DFT results

We ran PBEsol against the same mixture relaxed again on Fe3Sc2Si3 (P4/nmm, #129) (compare: mixture) and found that its E(compound) − E(competing-phase mixture) in PBEsol is 59 meV per atom. When Be8Ni4Sc (I4/mmm, #139) (compare: mixture) is calculated with PBEsol against the same mixture, the E(compound) − E(competing-phase mixture) in PBEsol is 38 meV per atom. When Al2AuCuGa2 (P4mm, #99) (compare: mixture) is calculated with PBEsol against the same mixture relaxed again, the E(compound) − E(competing-phase mixture) in PBEsol is 35 meV per atom.